## Mg2Zr2S5 (#164)
PBE results
cell volume per atom: 20 A^3/atom

## Li4O (#166)
r2SCAN results
net magnetic moment μ: 0.0 Bohr magnetons per atom

## BaZr2S3 (#164)
r²SCAN+rVV10 results
hyperbolic bandwidth: 0.20 eV
chroma √(a*² + b*²): 25
CIELAB lightness: 83
a* (CIE 1976 L*a*b*): -8
b* value: 23
minimum ħω_p over polarizations: 3.46 eV

## YZn3N3 (#194)
HSE06 results
calculated direct gap Eg^dir: 1.83 eV
calculated density: 6.28 g/cm³
energy above the lowest-energy combination of other phases: 3 meV per atom